Calculated properties

C19H12CoN4O4 (Cc)
functional: HSE
computed E_g (direct): 2.74 eV

barium magnesium carbonate (R-3)
functional: HSE
computed E_g (direct): 6.28 eV
computed band-gap energy (incl. SOC): 6.26 eV

C14H18Cl2N2O2Ti (Cc)
functional: r2SCAN+rVV10
computed E_g (direct): 3.51 eV

AuCsSe (Cmcm)
functional: HSE
computed E_g (direct): 2.87 eV
computed band-gap energy (incl. SOC): 2.49 eV
computed direct band gap with SOC: 2.77 eV

indium(III) antimonide (P42/mnm)
functional: HSE
computed E_g (direct): 0.41 eV
computed band-gap energy (incl. SOC): 0.16 eV
computed direct band gap with SOC: 0.16 eV
experiment: InSb (sphalerite, F-43m): band gap 0.17 eV (300 K, direct); InSb (zincblende, F-43m): band gap 0.17 eV (300 K)

AgCs2Cl5 (I4mm)
functional: HSE
computed E_g (direct): 1.27 eV
computed band-gap energy (incl. SOC): 1.03 eV

Li3Tl3CdBr8 (R-3m)
functional: r2SCAN+rVV10
computed E_g (direct): 3.07 eV
computed band-gap energy (incl. SOC): 2.12 eV

CsICl4 (C2/c)
functional: r2SCAN+rVV10
computed E_g (direct): 2.64 eV
computed band-gap energy (incl. SOC): 2.55 eV